Relaxed structures from a DFT study of the aqueous cleavage of the Si-N bond of Si(CH2SiH3)(OH)2-NHSiH3 (a cluster model of SiCN) by F⁻ with NH4⁺; 3 further explicit waters, its parts already together

They can include metastable forms and fragments. Learned potentials proposed many of the starting structures.

The reactants' complex (1 C, 1 F, 21 H, 2 N, 5 O and 3 Si atoms, singlet), relaxed in B3LYP-D4 in a continuum of water:
33
pbc="F F F"
O 1.026 0.771 0.577
Si 0.597 -0.349 -0.554
O -0.225 -1.611 0.094
C 2.153 -1.015 -1.302
Si 1.966 -2.363 -2.587
N -0.429 0.458 -1.714
Si -0.054 1.94 -2.557
F -1.295 0.234 3.574
N 1.153 -0.516 3.191
O -0.937 2.135 1.783
O -2.762 1.201 -0.146
O -2.4 -1.019 1.551
H 0.306 1.335 0.988
H -1.043 -1.425 0.637
H 2.686 -0.17 -1.774
H 2.806 -1.394 -0.496
H 1.445 -3.615 -1.979
H 1.024 -1.947 -3.66
H 3.273 -2.674 -3.224
H -0.93 -0.21 -2.309
H -1.259 2.373 -3.306
H 1.07 1.797 -3.521
H 0.317 2.968 -1.558
H 0.141 -0.245 3.425
H 1.389 -0.081 2.28
H 1.795 -0.18 3.915
H 1.242 -1.534 3.113
H -1.111 1.482 2.512
H -1.675 1.994 1.154
H -3.48 1.556 -0.691
H -2.037 0.957 -0.771
H -2.022 -0.572 2.356
H -2.729 -0.279 0.997

The products' complex (1 C, 1 F, 21 H, 2 N, 5 O and 3 Si atoms, singlet), relaxed in B3LYP-D4 in a continuum of water:
33
pbc="F F F"
O 1.308 -0.334 0.583
Si 0.874 -1.207 -0.675
O -0.768 -1.293 -0.864
C 1.716 -0.74 -2.262
Si 1.495 1.017 -2.872
N -1.998 1.134 -0.606
Si -3.339 1.097 0.508
F 1.242 -2.784 -0.419
N -0.245 -0.699 2.736
O 3.842 0.45 0.875
O -2.037 -2.448 1.325
O 0.506 2.23 0.75
H -1.187 1.675 -0.276
H -1.259 -0.413 -0.796
H 2.8 -0.911 -2.14
H 1.37 -1.422 -3.06
H 2.097 1.993 -1.927
H 2.149 1.2 -4.195
H 0.056 1.358 -3.027
H -2.218 1.43 -1.559
H -4.317 0.089 0.035
H -4.048 2.398 0.652
H -2.802 0.708 1.833
H -0.71 0.175 3.001
H 0.433 -0.524 1.922
H 0.253 -1.075 3.548
H -0.959 -1.383 2.407
H 4.366 -0.35 1.022
H 2.904 0.123 0.767
H -1.63 -2.149 0.478
H -1.836 -3.394 1.379
H 1.098 2.757 0.194
H 0.843 1.296 0.665

An intermediate (1 C, 1 F, 21 H, 2 N, 5 O and 3 Si atoms, singlet), relaxed in B3LYP-D4 in a continuum of water:
33
pbc="F F F"
O -0.986 1.293 -0.891
Si -0.949 -0.246 -0.154
O -1.166 -1.053 -1.705
C 0.716 -1.07 0.146
Si 0.571 -2.675 1.084
N -2.409 -0.879 0.555
Si -3.087 -0.516 2.095
F -0.754 0.674 1.462
N 1.387 2.336 1.727
O 2.986 1.847 -0.52
O 0.834 -0.949 -3.505
O 1.188 1.648 -2.544
H -0.992 2.019 -0.252
H -1.996 -0.833 -2.152
H 1.209 -1.295 -0.813
H 1.394 -0.42 0.72
H -0.305 -3.65 0.38
H 0.016 -2.471 2.448
H 1.901 -3.33 1.251
H -2.929 -1.547 -0.011
H -2.245 -0.912 3.254
H -3.454 0.914 2.282
H -4.353 -1.298 2.197
H 0.554 1.706 1.687
H 1.915 2.158 2.588
H 2.003 2.157 0.892
H 1.079 3.314 1.725
H 3.423 0.988 -0.418
H 2.371 1.732 -1.294
H 0.067 -1.027 -2.872
H 0.44 -0.99 -4.389
H 0.375 1.601 -1.984
H 1.193 0.771 -2.991

An intermediate (1 C, 1 F, 21 H, 2 N, 5 O and 3 Si atoms, singlet), relaxed in B3LYP-D4 in a continuum of water:
33
pbc="F F F"
O 0.829 -1.123 0.489
Si 0.403 0.464 0.247
O -1.212 0.862 0.198
C 1.69 1.819 0.378
Si 0.989 3.543 0.187
N 0.114 0.537 2.313
Si -1.441 -0.132 2.9
F 0.54 0.364 -1.482
N 2.258 -2.414 -1.394
O -1.009 -1.607 -2.653
O -1.16 -2.95 -0.203
O -2.762 0.451 -2.065
H 1.374 -1.571 -0.246
H -1.685 0.788 -0.663
H 2.433 1.679 -0.425
H 2.232 1.779 1.337
H 2.063 4.572 0.23
H 0.27 3.694 -1.104
H 0.031 3.851 1.284
H 0.197 1.511 2.625
H -1.806 -1.321 2.109
H -2.464 0.929 2.826
H -1.255 -0.534 4.317
H 1.735 -3.219 -1.744
H 3.158 -2.77 -1.061
H 2.457 -1.82 -2.202
H 0.913 0.053 2.734
H -1.137 -2.168 -1.853
H -0.32 -0.973 -2.37
H -1.988 -2.778 0.269
H -0.514 -2.314 0.185
H -2.695 1.118 -2.765
H -2.239 -0.319 -2.396

An intermediate (1 C, 1 F, 21 H, 2 N, 5 O and 3 Si atoms, singlet), relaxed in B3LYP-D4 in a continuum of water:
33
pbc="F F F"
O -0.428 0.301 -0.183
Si 0.969 -0.232 0.436
O 1.198 -0.275 2.101
C 2.176 -1.145 -0.678
Si 1.586 -1.278 -2.446
N -0.001 -2.136 0.832
Si -1.21 -2.125 2.138
F 1.821 1.292 0.299
N -0.342 2.342 -1.785
O -1.854 1.972 1.314
O -2.467 -1.153 -0.967
O 0.437 3.581 1.068
H -0.372 1.451 -1.129
H 1.663 0.502 2.443
H 3.136 -0.603 -0.693
H 2.385 -2.165 -0.318
H 2.582 -1.981 -3.301
H 0.311 -2.039 -2.535
H 1.358 0.064 -3.044
H 0.732 -2.823 1.034
H -1.855 -0.802 2.234
H -2.244 -3.153 1.866
H -0.509 -2.461 3.396
H -1.243 2.485 -2.251
H 0.387 2.234 -2.497
H -0.422 -2.426 -0.056
H -0.127 3.162 -1.205
H -2.024 1.571 2.179
H -1.346 1.276 0.802
H -1.691 -0.588 -0.667
H -3.226 -0.815 -0.471
H 1.031 2.842 0.831
H -0.414 3.124 1.255
